Within r2SCAN meta-GGA, orthorhombic GeSiC (space group Ima2) (at 1.5 GPa) is found to have a lattice constant a of 2.573 Å, a lattice constant b of 5.292 Å, a lattice constant c of 11.87 Å, a density of 4.634 g/cm³, a mean distance to the nearest neighbour of 1.863 Å and a shortest distance from Ge to its first shell of neighbours of 2.148 Å. Within r2SCAN meta-GGA, monoclinic TlAgSr$_2$ (space group P2$_1$/m) (remark: doubtful: two programs disagree under PBEsol) is found to have a lattice constant a of 6.380 Å and a lattice constant c of 9.257 Å.